DFT results

According to ωB97M-V//r²SCAN+rVV10, acetone adsorbed on dried amorphous SiO2, with strained, exposed Si and 1.4 free OH per nm² (coverage 0.69 per nm², reacted: its O on 1 Si, 1 of its C on 1 O, inserted into a surface bond, and in the surface 1 Si-O bond opened) (remark: the same calculation in r2SCAN+rVV10 missed its lab check; one small patch, and a learned potential made the glass; the surface is metastable, as it has a lower form; other products may be lower) has a reactive adsorption energy from the gas (negative if exothermic) of -2.28 eV.
At the ωB97M-V//r²SCAN+rVV10 level, HfI4 on Si(100)-(2×1) with each dimer atom capped by a single Cl (coverage 0.85 per nm², reacted: split into HfClI3 (with Cl from the surface, unbound) and I (on Si), 1 Hf-I bond opened) (remark: not checked against measurements; other products may be lower) shows a reactive adsorption energy from the gas (negative if exothermic) of -0.73 eV.
At the RPBE-D3//r²SCAN+rVV10 level, Hf(NMe2)4 adsorbed on amorphous HfO2 with 6.7 OH per nm² (coverage 0.84 per nm², reacted: HfC8H25N4 (with H from the surface, on Hf and O)) (remark: not checked against measurements; one small patch, and a learned potential made the glass; other products may be lower) shows a reactive adsorption energy from the gas (negative if exothermic) of -2.56 eV.